{"compound": "NH2/NH-terminated amorphous Si3N4 (4.3 NH2/nm², 4.3 NH/nm²)", "system": "reaction N-H* + HfCl4 → N-HfCl3* + HCl at a full inhibitor layer of butyltrihydroxysilane (bound by Si(nBu)(OH)3 + NH2* → SiC4H11O3* + NH3; 3.4 per nm²), less one molecule per cell,, lateral cell area: 1.16 nm²", "method": "rev-vdW-DF2//r2SCAN+rVV10", "remark": "not checked against measurements; its edge-sharing tetrahedra may be unusually reactive; one patch of a glass that a learned potential made; the reference layer relaxed to a lower form; the separated products may be too high; the slab has a lower form", "net reaction energy with reactants and products at infinite separation [eV]": 0.76}
{"compound": "otherwise bare Si(001)-(2×1)", "system": "reaction I* + H* → HI(g) (recombinative desorption) at the two atoms of one dimer (Si-I and Si-H), 2.36 nm² slab cell", "method": "HSE06-D3(BJ)//r2SCAN+rVV10", "remark": "not checked against measurements", "reaction energy to the separated products [eV]": 3.09}
{"compound": "surface reaction CH2N(CH2)CHC* → CH2N(CH)CHC* + H* on the Ni-terminated δ-Ni2Si(100) surface (axes b < a < c)", "method": "r2SCAN+rVV10//rev-vdW-DF2", "remark": "not checked against measurements", "reaction energy relative to isolated adsorbed species, without coadsorbate interactions [eV]": 0.57}
{"compound": "Ta(NH)F3* dissociation into TaF3* + NH* on the nitrogen-terminated (10-11) surface of ε-TaN", "method": "r2SCAN+rVV10//rev-vdW-DF2", "remark": "this method puts whole depositions too far uphill", "reaction energy relative to isolated adsorbed species, without coadsorbate interactions [eV]": 0.14}
{"compound": "reaction Al(acac)(CH3)* → Al(CH3)* + acac* on Al-terminated θ-CuAl2(001)", "system": "acac: acetylacetonate", "method": "rev-vdW-DF2", "remark": "this method puts whole depositions too far uphill; the surface itself rearranges", "reaction energy relative to isolated adsorbed species, without coadsorbate interactions [eV]": 0.58}
{"compound": "elementary step CH3N(CH2)CH2CN(CH3)CH3* + * → CH3N(CH)CH2CN(CH3)CH3* + H* on Co(0001)", "method": "r2SCAN+rVV10//rev-vdW-DF2", "remark": "not checked against measurements", "reaction energy relative to isolated adsorbed species, without coadsorbate interactions [eV]": -0.11}
{"compound": "clean Ru(0001) surface", "system": "reaction SiMe2(NMe2)2 → C6H17N2Si* + H* (by C-H scission; SiMe2(NMe2)2 = bis(dimethylamino)dimethylsilane), lateral cell area: 1.01 nm²", "method": "rev-vdW-DF2//r2SCAN+rVV10", "remark": "not checked against measurements", "ΔE_rxn (separated reactants → adsorbed products, surface annealed) [eV]": -2.23}
{"compound": "bare NiAl(110) surface", "system": "reaction Hf(NMe2)4 → C8H23HfN4* + H* (by C-H scission; Hf(NMe2)4 = tetrakis(dimethylamido)hafnium) at a full inhibitor layer of aniline (bound by aniline → C6H6N* + ½ H2; 4.3 per nm²), lateral cell area: 0.92 nm²", "method": "rev-vdW-DF2//r2SCAN+rVV10", "remark": "not checked against measurements; the inhibitors move aside, over an unknown barrier", "ΔE_rxn (separated reactants → adsorbed products) [eV]": 0.49}
{"compound": "transfer of one N(CH3)2 group from adsorbed Nb(N(CH3)2)3 to the Si-terminated NbSi2(10-12) surface to leave adsorbed Nb(N(CH3)2)2", "method": "RPBE//rev-vdW-DF2", "remark": "this method puts whole depositions too far uphill", "reaction energy relative to isolated adsorbed species, without coadsorbate interactions [eV]": -0.35}
{"compound": "the reaction IrO* → Ir* + O* on Ir(211)", "method": "RPBE//rev-vdW-DF2", "remark": "this method puts whole depositions too far uphill", "reaction energy relative to isolated adsorbed species, without coadsorbate interactions [eV]": 0.26}
{"compound": "amorphous SiO2 with 4.1 OH per nm²", "system": "reaction [C4H10O2Si]H* + MoCl5 → [C4H10O2Si]MoCl4* + HCl at a full inhibitor layer of butyltrihydroxysilane (bound by Si(nBu)(OH)3 + H* → SiC4H11O2* + H2O; 2.8 per nm²), less one molecule per cell,, 1.45 nm² cell", "method": "HSE06-D3(BJ)//r2SCAN+rVV10", "remark": "not checked against measurements; one patch of a glass that a learned potential made; the separated products may be too high; the slab has a lower form", "net reaction energy with reactants and products at infinite separation [eV]": -0.47}
{"compound": "elementary step Al(CH3)F2* + * → Al(CH3)F* + F* on Rh(111)", "method": "r2SCAN+rVV10//rev-vdW-DF2", "remark": "this method puts whole depositions too far uphill; the slab's lower magnetic state isn't used", "reaction energy relative to isolated adsorbed species, without coadsorbate interactions [eV]": 0.73}
{"compound": "the reaction CH3NH* → CH2NH* + H* on Sc/Si-terminated ScSi(010) (axes c < a < b)", "method": "rev-vdW-DF2", "remark": "not checked against measurements", "reaction energy relative to isolated adsorbed species, without coadsorbate interactions [eV]": 0.60}
{"compound": "the reaction Ni(Cp)* + H* → Ni* + CpH* on Ni(111)", "method": "r2SCAN+rVV10//rev-vdW-DF2", "remark": "this method puts whole depositions too far uphill", "reaction energy relative to isolated adsorbed species, without coadsorbate interactions [eV]": 0.90}
{"compound": "Pt(111), with a quarter layer of O in fcc hollows (2×2)", "system": "reaction Ru(dmbd)(CO)3 → C9H9O3Ru* + H* (dissociative adsorption; dmbd = 2,3-dimethylbutadiene), 1.07 nm² slab cell", "method": "RPBE//r2SCAN+rVV10", "remark": "not checked against measurements; its electronic state is in doubt", "ΔE_rxn from the separated reactants to the product [eV]": 2.30, "reaction energy relative to the separated reactants, product at the best site found [eV]": 1.42}
{"compound": "reaction CHCHC(O)CHCHC* + O* → CCHCHC(O)CHC* + OH* on the Mo(110) surface", "method": "RPBE//rev-vdW-DF2", "remark": "not checked against measurements", "reaction energy relative to isolated adsorbed species, without coadsorbate interactions [eV]": 0.91}
{"compound": "reaction cyclo[C(CH3)(SiCl2)CHCHCHCH]* → (MeCp)* + SiCl2* on Si-terminated ZrSi2(021) (axes c < a < b)", "method": "optB88-vdW//rev-vdW-DF2", "remark": "not checked against measurements", "reaction energy relative to isolated adsorbed species, without coadsorbate interactions [eV]": -0.54}
{"compound": "cyclo[CH(SiH2)CHCHCHCH]* → Cp* + SiH2* (* = adsorbed) on Si-terminated tetragonal MoSi2(112)", "method": "rev-vdW-DF2", "remark": "not checked against measurements; the surface itself rearranges", "reaction energy relative to isolated adsorbed species, without coadsorbate interactions [eV]": 0.32}
{"compound": "clean Cu(111) surface", "system": "reaction [C4H4N]* + HfCp(NMe2)3 → NMe2* + [C4H4N]Hf(C5H5)(NMe2)2* (HfCp(NMe2)3 = (cyclopentadienyl)tris(dimethylamido)hafnium) at a full inhibitor layer of pyrrole (bound by pyrrole → C4H4N* + ½ H2; 4.0 per nm²), less one molecule per cell,, lateral cell area: 1.48 nm²", "method": "rev-vdW-DF2//r2SCAN+rVV10", "remark": "not checked against measurements; a product has no bond to the surface, and might desorb", "ΔE_rxn (separated reactants → adsorbed products) [eV]": -0.84}
{"compound": "the reaction SiIN(CH3)2* → N(CH3)2* + SiI* on Si-terminated TiSi(210) (axes b < c < a)", "method": "r2SCAN+rVV10//rev-vdW-DF2", "remark": "not checked against measurements", "reaction energy relative to isolated adsorbed species, without coadsorbate interactions [eV]": 0.63}
{"compound": "the reaction CoH(PF3)2* → Co(PF3)2* + H* on Al/Co-terminated CoAl(110)", "method": "optB88-vdW//rev-vdW-DF2", "remark": "this method puts whole depositions too far uphill", "reaction energy relative to isolated adsorbed species, without coadsorbate interactions [eV]": -0.25}
{"compound": "Ir(CH2CHCH2)(CO)3(a) → Ir(CH2CHCH2)(CO)2(a) + CO(a), IrAl(110), Al/Ir termination", "method": "rev-vdW-DF2", "remark": "this method puts whole depositions too far uphill", "reaction energy relative to isolated adsorbed species, without coadsorbate interactions [eV]": -0.88}
{"compound": "hydroxyl-covered α-Al2O3(0001) surface bearing 15.3 bridging OH groups nm⁻²", "system": "reaction O-H* + O-Zr(C5H5)(NMe2)2* → (O)2Zr(C5H5)(NMe2)* + HNMe2 (later ligand exchange; following O-H* + ZrCp(NMe2)3 → O-Zr(C5H5)(NMe2)2* + HNMe2; the grafted Zr is bonded to one O and two OH of the surface), 1.37 nm² slab cell", "method": "ωB97M-V//r2SCAN+rVV10", "remark": "not checked against measurements", "reaction energy to the separated products [eV]": 0.29, "reaction energy to the separated products at the best site found [eV]": 0.07, "ΔE_rxn (adsorbed products, before desorption) [eV]": -0.28, "energy cost of desorbing the gaseous product from the surface [eV]": 0.57}
{"compound": "reaction chd* → cyclo[CH2CHCHCHCHCH]* + H* on Si-terminated Mo5Si3(110)", "system": "chd: 1,3-cyclohexadiene", "method": "rev-vdW-DF2", "remark": "not checked against measurements", "reaction energy relative to isolated adsorbed species, without coadsorbate interactions [eV]": 0.16}